Calculated properties

- Be2Zr (P6/mmm), compare: mixture: PBEsol against the same mixture PBEsol energy relative to the mixture of competing phases 37 meV/atom